Q: What does PET-OMAD-S (machine-learned potential) give for VMo4 (No. 69) (-1.5% [100] uniaxial strain)?
A: The E_strained − E_unstrained is 3.355 meV per atom and the uniaxial normal stress (compression negative) is -4.823 GPa.

Task: estimate the DFT (PBEsol) result for CaCdS2O8 (No. 38) (+2.4% [100] uniaxial strain, lateral dimensions fixed).
Answer: E_strained − E_unstrained 2.799 meV per atom and uniaxial normal stress (compression negative) 3.384 GPa

Q: What does PET-MAD-S 1.6 (machine-learned potential) give for anti-CdCl2-type cesium monoxide (ε_biax = +2.4% in the (0001) plane, all other strains zero) (remark: doubtful: it relaxed to a cell whose proportions differ from the given one's by over 8%)?
A: The E_strained − E_unstrained is 3.948 meV per atom and the average in-plane normal stress (+ tensile, − compressive) is 0.760 GPa.

Task: estimate the MACE-MPA-0 (machine-learned potential) result for Ba2ZrSnO6 (No. 123) (+1% [110] uniaxial strain).
Answer: E_strained − E_unstrained 1.005 meV per atom and uniaxial normal stress (compression negative) 2.108 GPa